First-principles data

compound & space group & system & functional & remark & result \\
\hline
IrAl & Pm$\bar{3}$m & bound S–vacancy pair, with the vacancy on the Al site,, sulfur with 6 Ir and 2 Al in its coordination shell & PBEsol on rescaled r²SCAN geometries & not checked against measurements; the real crystal is probably full of vacancies, unlike this ideal one; the small cell strains the interstitial, raising its energy & interstitial S–vacancy binding energy without zero-point correction (positive = attractive) 3.57 eV; S–vacancy binding energy (relative to interstitial S, positive for attraction, with r2SCAN ZPE correction) 3.60 eV \\
TiN & Fm$\bar{3}$m & bound S–vacancy pair, with the vacancy on the Ti site,, S coordinated by 2 N & RPBE on rescaled r²SCAN geometries & not checked against measurements; the small cell strains the interstitial, raising its energy & interstitial S–vacancy binding energy without zero-point correction (positive = attractive) 1.92 eV; S–vacancy binding energy (relative to interstitial S, positive for attraction, with r2SCAN ZPE correction) 1.93 eV \\
Mo & Im$\bar{3}$m & S bound to a monovacancy, S coordinated by 13 Mo & r2SCAN & not checked against measurements & interstitial S–vacancy binding energy without zero-point correction (positive = attractive) 5.64 eV; interstitial S–vacancy binding energy including zero-point energy (positive = attractive) 5.70 eV \\
CuAl$_{2}$ & I4/mcm & bound S–vacancy pair, with the vacancy on the Al site,, sulfur with 4 Al and 2 Cu in its coordination shell & RPBE on rescaled r²SCAN geometries & not checked against measurements & interstitial S–vacancy binding energy without zero-point correction (positive = attractive) 1.20 eV; S–vacancy binding energy (relative to interstitial S, positive for attraction, with r2SCAN ZPE correction) 1.21 eV \\
RuAl & Pm$\bar{3}$m & bound S–vacancy pair, with the vacancy on the Al site,, sulfur with 8 Ru and 6 Al in its coordination shell & RPBE on rescaled r²SCAN geometries & not checked against measurements; the lone vacancy reconstructs, with one Ru atom moved from its own site to a site of Al & interstitial S–vacancy binding energy without zero-point correction (positive = attractive) 4.80 eV; S–vacancy binding energy (relative to interstitial S, positive for attraction, with r2SCAN ZPE correction) 4.84 eV \\